First-principles data

DFT-r2SCAN gives the point defect Fe_{i} in ZrNi2Si2 [I4/mmm] (remark: with one Ni atom pushed out of its site) an excess volume of the cell with one added Fe atom over the pristine cell of 15.9 Å3.
r²SCAN+rVV10 predicts that ordered Hf0.5Zr1.5N [R-3m] has an E_form of -1.33 eV per atom.
DFT-r2SCAN predicts that the ZrTc2 (10-10) surface [P63/mmc] has a work function of 3.76 eV.
DD-RSH-CAM with spin-orbit coupling gives CdIn2GeN4 [I-42m] a calculated bandgap energy of 1.21 eV.